DFT results

Task: estimate the PBE0-D3(BJ)//ωB97X-D3(BJ) result for the gas-phase reaction Si(CH3)3(N(CH3)2) + Si(CH3)(OSiH3)3 → Si(CH3)4 + Si(OSiH3)3(N(CH3)2) (second reactant: a molecular model of a methyl; surface modeled: a low-k organosilicate) (remark: not checked against measurements).
Answer: H(TS) − H(separated reactants) at 298 K on the singlet (S = 0) surface 219.2 kJ/mol

Task: estimate the r2SCAN-D4//PBE0-D3(BJ) result for the gas-phase reaction Ti(NMe2)(OMe)3 → TiH(OMe)3 + MeN=CH2 (remark: not checked against measurements; the saddle lies below the separated products).
Answer: one-step enthalpy of the transition state relative to the reactants at 298 K 186.5 kJ/mol

Task: estimate the r2SCAN-D4//PBE0-D3(BJ) result for the gas-phase reaction GaCl2(OMe) → GaHCl2 + HCHO (remark: not checked against measurements).
Answer: one-step enthalpy of the transition state relative to the reactants at 298 K 149.2 kJ/mol

Task: estimate the r2SCAN-D4//PBE0-D3(BJ) result for the gas-phase reaction Ir(hfac)(CO)2 → Ir(CF3)(CO)2 + CF3C(O)CHCO (hfac: hexafluoroacetylacetonate) (remark: the same calculation in ωB97M-V missed its lab check on main-group barriers; the saddle lies below the separated products; a bond opens before this saddle, over an unknown barrier).
Answer: Eyring activation enthalpy at 298 K (single step) 231.8 kJ/mol

Task: estimate the CCSD(T)//PBE0-D3(BJ) result for the gas-phase reaction In(NEt2)3 → InH(NEt2)2 + EtN=CHMe (remark: not checked against measurements).
Answer: one-step enthalpy of the transition state relative to the reactants at 298 K 145.5 kJ/mol

Q: What does r2SCAN-D4//PBE0-D3(BJ) give for the gas-phase reaction GeMe4 + H2S → GeMe3(SH) + CH4 (remark: not checked against measurements; the barrier from the reactants' complex may be much higher)?
A: The enthalpy of activation, ΔH‡, at T = 298 K for a single step, with separated reactants as the zero of enthalpy is 184.7 kJ/mol.

Task: estimate the ωB97M-V//PBE0-D3(BJ) result for the gas-phase reaction AlH2(NMe2) → AlH3 + MeN=CH2 (remark: not checked against measurements; the saddle lies below the separated products).
Answer: one-step enthalpy of the transition state relative to the reactants at 298 K 160.7 kJ/mol, Gibbs free energy of activation at 298 K and 1 bar (one step) 159 kJ/mol, Gibbs free energy of activation at 500 K and 1 bar (one step) 158 kJ/mol and Gibbs free energy of activation at 700 K and 1 bar (one step) 157 kJ/mol

Q: What does PBE0-D3(BJ) give for the gas-phase reaction Ge(hmds)2 + HF → GeF(hmds) + SiMe3(NHSiMe3) (hmds: bis(trimethylsilyl)amido) (remark: not checked against measurements; the reactants first form a complex; the barrier from the reactants' complex may be much higher)?
A: The enthalpy of activation, ΔH‡, at T = 298 K for a single step, with separated reactants as the zero of enthalpy is -15.7 kJ/mol and the Eyring activation entropy of one step at 298 K and 1 bar, with separated reactants as reference is -147 J/(mol K).